{"compound": "SiH3CH3 adsorbed on Ru/Si-terminated CsCl-type RuSi(110) precovered with 3.1 PF3 per nm²", "system": "0.97 nm² cell", "method": "rev-vdW-DF2", "remark": "it may split as it lands", "d_min(Si–Ru), adsorbate Si to surface Ru [angstrom]": 2.43, "shortest bond between an Si atom of the adsorbate and an Si atom of the surface [angstrom]": 2.93, "d_min(H–Ru), adsorbate H to surface Ru [angstrom]": 1.67, "C–H bond length in the adsorbate [angstrom]": 1.10, "C–Si bond length in the adsorbate [angstrom]": 1.88, "maximum Si-H bond length within the adsorbate [angstrom]": 1.85}